| crystal | space group | system | functional | mean nearest-neighbor Ti–O bond distance [Å] | mean nearest-neighbor Mn–O bond distance [Å] |
|---|---|---|---|---|---|
| NiTi0.25Mn0.75O3 | R-3 | random alloy | r2SCAN+U | 1.96 | 1.91 |